DD-PBE0 on HSE06 geometries predicts that Al on Hf's site next to S on O's site in monoclinic HfO2 in P21/c (charge 0, spin 1/2, on the O site with 3 Hf at a mean 2.08 Å, about C1 symmetry, nucleus: Hf with 7 O at 2.08 to 2.24 Å and 1 S at 3.02 Å, 3.02 Å from the atom with the most spin) (remark: this charge is never the stable one) has a net spin within the atom's Voronoi cell of -0.008 electrons.
HSE06-D3(BJ)//r2SCAN+rVV10 predicts that the reaction Ga-O-H* + AlMe3 → Ga-O-AlMe2* + CH4 (next cycle's ligand exchange; following O-H* + GaMe3 → O-GaMe2* + CH4 and then O-GaMe2* + H2O → O-GaMe(OH)* + CH4 and then O-GaMe(OH)* + H2O → O-Ga(OH)2* + CH4; the grafted Ga is bonded to one O and one OH of the surface) on (101) surface of α-cristobalite SiO2 with 4.9 Q³ silanols per nm² (simulation cell of area 1.63 nm²) (remark: the starting surface has a lower form) has a vacuum-aligned lowest empty level of the slab after reaction and purge of any gaseous product of -1.53 eV.